{"formula": "Mn3Fe6CoNi5", "sg": "Cm", "xc": "PBEsol+DMFT", "largest long-lived d-shell local moment in the paramagnetic state [μ_B]": 0.865, "largest instantaneous d-shell magnetic moment [μ_B]": 2.130, "mass enhancement factor": 2.052}
{"formula": "Ir3Y2Si5", "sg": "#15", "case": "zinc at the silicon position (Zn_Si) (site 3 of 3), 1 in 20", "xc": "SevenNet-0 (machine-learned potential)", "ΔE_sub [eV]": 1.00}
{"formula": "PdTi2ZrSi4", "sg": "#6", "case": "germanium at the silicon position (Ge_Si) (next to 2 Pd, 2 Si and 4 Ti), 25% Ge", "xc": "LDA", "density of states within about 0.4 eV of the Fermi energy [states/eV per atom]": 0.524}
{"formula": "Sc2Te3 (scandium sesquitelluride)", "sg": "#2", "xc": "HSE06", "calculated largest eigenvalue gap in the neighborhood of the Fermi level [eV]": 0.859, "calculated HOMO-LUMO energy gap ΔEHL [eV]": 0.859}
{"formula": "CoZr3Ge2", "sg": "#62", "case": "(100) slab, 5.3 Å film", "xc": "HSE06", "work function Φ [eV]": 4.05}
{"formula": "Ga4AuAgPt2", "sg": "#6", "xc": "optB86b-vdW", "remark": "doubtful: it includes the strain energy of another functional's geometry", "mixing enthalpy with respect to Pmc21 PtAuGa2 and Pmc21 PtAgGa2 [meV per atom]": -3.148}
{"formula": "fergusonite lutetium orthoniobate", "case": "silver at the niobium position (Ag_Nb), 1 in 4", "xc": "r2SCAN", "ΔE_sub [eV]": 13.16}
{"formula": "ordered Mo0.5W0.5S2", "sg": "#187", "xc": "rev-vdW-DF2", "atomic volume [Å3/atom]": 17.9}